At the ωB97M-V/C-PCM//B3LYP-D4 level, Si(CH₃)F₂–OSiH₃ + F⁻(aq) (Si–O cleavage, low-k OSG cluster model) (3 extra explicit H2O, [etchant] = 1 M, associative pathway) (remark: this method missed its lab check) shows a ΔG of the reactant complex vs. separated reactants (25 °C) of 33.8 kJ mol⁻¹, a Gibbs free energy change at 25 °C from the separated reactants to transition state 1 (Si-F bond-forming step) of 34.9 kJ mol⁻¹, a G(adduct intermediate) − G(separated reactants) at 25 °C of 10.0 kJ mol⁻¹ and a relative Gibbs energy of the post-reaction complex (25 °C, separated reactants as zero) of 17.2 kJ mol⁻¹.